Simulation summary

When Ti₂NbSn (space group No. 40) is calculated with DFT-PBEsol, the DOS within ~0.2 eV of EF is 1.573 states/eV per atom, the isotropic shear modulus μ (Hill approximation) is 34.38 GPa, the E_Hill is 95.30 GPa, the Hill-averaged Poisson ratio is 0.386, the longitudinal wave velocity of the polycrystalline aggregate is 5.061 km/s and the aggregate shear-wave velocity VS is 2.179 km/s.
We ran hybrid DFT (HSE06) on the (001) surface of NiCu (space group I41/amd) (8.7 Å film) and found that its DOS within ~0.2 eV of EF is 0.169 states/eV per atom, its spin polarisation of the electronic states near the Fermi level is 18.36 % and its maximum local spin moment is 0.933 μB.
When the (0001) surface of IrCo₂Al₄ (space group No. 166) (12.9 Å film) is calculated with r²SCAN+rVV10, the DOS within ~0.2 eV of EF is 0.587 states/eV per atom.
We ran vdW-DF-cx on MoPd₃ (space group No. 166) and found that its DOS within ~0.2 eV of EF is 1.031 states/eV per atom and its average band velocity magnitude at EF is 3.836 10⁵ m/s.
When the (110) surface of Mn₂Fe₃Co₂ (space group No. 12) (7.6 Å film) is calculated with hybrid DFT (HSE06), the DOS within ~0.2 eV of EF is 0.334 states/eV per atom, the spin polarisation of the electronic states near the Fermi level is -22.85 % and the maximum local spin moment is 4.139 μB.
When the (100) surface of ThCuAsO (space group P4/nmm) (3.9 Å film) is calculated with DFT-PBEsol, the DOS within ~0.2 eV of EF is 0.303 states/eV per atom.
We ran DFT-PBEsol on the (100) surface of Pt₂AgGa₂ (space group No. 127) (3.7 Å film) and found that its DOS within ~0.2 eV of EF is 0.465 states/eV per atom.
When Ti₆BP₂ (space group No. 189) is calculated with hybrid DFT (HSE06), the DOS within ~0.2 eV of EF is 0.253 states/eV per atom.
When the (11-20) surface of NbCoGe (space group P63mc) (4.0 Å film) is calculated with DFT-PBEsol, the DOS within ~0.2 eV of EF is 0.710 states/eV per atom.
We ran hybrid DFT (HSE06) on the (110) surface of Ba₃Mg₂ (space group No. 123) (9.1 Å film) and found that its DOS within ~0.2 eV of EF is 1.091 states/eV per atom.
When the (100) surface of SrPd₄Si₄ (space group No. 87) (8.3 Å film) is calculated with HISS, the DOS within ~0.2 eV of EF is 0.171 states/eV per atom.
When the (11-20) surface of Be2Zr (space group P6/mmm) (9.5 Å film) is calculated with DFT (r2SCAN), the DOS within ~0.2 eV of EF is 0.916 states/eV per atom.
We ran hybrid DFT (HSE06) on the (10-11) surface of HgBi2 (space group P-3m1) (9.4 Å film) and found that its DOS within ~0.2 eV of EF is 0.213 states/eV per atom.
We ran DFT-PBEsol on the (010) surface of Li₃OsO₄ (space group No. 12) (7.2 Å film) (remark: not the ground state) and found that its DOS within ~0.2 eV of EF is 0.204 states/eV per atom, its spin polarisation of the electronic states near the Fermi level is -14.39 % and its maximum local spin moment is 1.222 μB.
We ran DFT (r2SCAN) on the (110) surface of V₂MoPd (space group No. 123) (8.7 Å film) and found that its DOS within ~0.2 eV of EF is 0.875 states/eV per atom.
When Hf₄TiN₄ (space group No. 87) is calculated with WC, the DOS within ~0.2 eV of EF is 0.460 states/eV per atom.